## AlAgZr2 (space group P4/mmm, no. 123), +1.5% uniaxial strain along [110], other dimensions held
DFT-PBEsol results
remark: doubtful: the average over energy may be far from the value at the Fermi level itself, and can even change the other way
density of states within about 0.2 eV of the Fermi level: 0.803 states/eV per atom

## Sn2Ru (space group I4/mcm, no. 140), +2% biaxial strain in the (110) plane
WC results
density of states within about 0.2 eV of the Fermi level: 0.650 states/eV per atom

## Ag5W (space group R32, no. 155)
DFT (r2SCAN) results
remark: doubtful: the cells may be in different spin or electronic states, so their differences needn't come from the stated change
density of states within about 0.2 eV of the Fermi level: 0.918 states/eV per atom
Drude plasma energy (mean over directions): 2.694 eV
Drude plasma energy (in the basal plane): 2.352 eV
Drude plasma energy (along c): 3.273 eV
resistivity times mean free path, ρλ (mean over directions): 15.56 10⁻¹⁶ Ω m²
resistivity times mean free path, ρλ (in the basal plane): 20.75 10⁻¹⁶ Ω m²

## Sc4GeSe2P (space group P2/m, no. 10)
DFT (r2SCAN) results
density of states within about 0.2 eV of the Fermi level: 0.264 states/eV per atom

## ZrRuNiMg (space group F-43m), on the lattice of ZrRuNiIn
hybrid DFT (HSE06) results
density of states within about 0.2 eV of the Fermi level: 0.157 states/eV per atom

## MgYAu2 (space group P63/mmc)
DFT-PBEsol results
density of states within about 0.2 eV of the Fermi level: 0.633 states/eV per atom

## AlB2-type VB2 (space group P6/mmm), +3% shear strain between [0001] and [1-100]
HLE17 results
density of states within about 0.2 eV of the Fermi level: 0.429 states/eV per atom
mean Fermi velocity: 4.306 10⁵ m/s

## BaCdSn (space group P63/mmc)
DFT (r2SCAN) results
density of states within about 0.2 eV of the Fermi level: 0.158 states/eV per atom

## GaLiHf2 (space group Fm-3m, no. 225), on the lattice of Hf2CuGa
r²SCAN+SOC results
density of states within about 0.2 eV of the Fermi level: 0.473 states/eV per atom
mean Fermi velocity: 3.480 10⁵ m/s

## V2HfC (space group Cmmm, no. 65), on the lattice of HfTi2C
PBEsol+SOC results
density of states within about 0.2 eV of the Fermi level: 1.122 states/eV per atom
largest spin moment on one atom: 0.110 μB
largest orbital moment on one atom, in size: 0.005 μB

## TaSn2S3Te3 (space group P3m1, no. 156)
r²SCAN-L results
density of states within about 0.2 eV of the Fermi level: 0.558 states/eV per atom

## SnTiS3Se (space group Pm, no. 6)
SCAN results
density of states within about 0.2 eV of the Fermi level: 0.167 states/eV per atom

## RhCaSi3 (space group I4mm, no. 107)
BEEF-vdW results
density of states within about 0.2 eV of the Fermi level: 0.401 states/eV per atom

## Ta2W3C5 (space group P-6m2, no. 187)
DFT-PBEsol results
density of states within about 0.2 eV of the Fermi level: 0.417 states/eV per atom
shear modulus (Hill average): 230.7 GPa
Young's modulus (Hill average): 571.7 GPa
elastic constant C11: 637.2 GPa
elastic constant C12: 229.8 GPa
elastic constant C13: 167.2 GPa

## Al4NiRh3 (space group P4/mmm, no. 123)
hybrid DFT (HSE06) results
density of states within about 0.2 eV of the Fermi level: 0.209 states/eV per atom

## Zn4AuPtLa2 (space group Amm2, no. 38)
MS0 results
density of states within about 0.2 eV of the Fermi level: 0.540 states/eV per atom